Calculated properties

Compound & Symmetry & Case & Theory & Calculated bandgap [eV] \\
\hline
MgPbSSe & R3m, rhombohedral & - & mBJ & 1.44 \\
cubic potassium hexabromostannate & - & at 2 GPa & PBE & 0.70 \\